MACE-MPA-0 (machine-learned potential) run on Rh2CoSe6 (space group C2/m) finished: volume = 19 Å³ per atom
DFT (PBEsol) run on wurtzite ZnS (space group P63mc), Re substituting for Zn, 1 in 24 finished: substitution energy = 5.0 eV
DFT (r2SCAN) run on Pd3Cu (space group Pm-3m) finished: lattice constant a = 3.837 Å
hybrid DFT (HSE06) run on (110) CoNi2B surface (space group Cmcm), 7.8 Å thick film finished: computed band gap = 0.0 eV